Computed values

At the HSE06@PBE level, cubic aluminum fluoride (+3% uniaxial strain along [001], other dimensions held) shows a computed minimum direct band gap of 10.39 eV. Experiment gives unstrained AlF3 (R-3c) a band gap of 11.0 eV (approximate value).
According to PBE+D3(BJ), monoclinic ordered AlP$_{0.5}$As$_{0.5}$ (Cm) has a computed minimum direct band gap of 1.806 eV.
According to PBEsol, monoclinic silver bismuth oxide (AgBiO$_{2}$) (C2/m) has a computed minimum direct band gap of 1.875 eV.
At the HSE06@PBE level, orthorhombic ordered Ba$_{0.5}$Sr$_{0.5}$ZrO$_{3}$ (Amm2) (+3.6% biaxial strain in the (001) plane) shows a computed minimum direct band gap of 5.006 eV.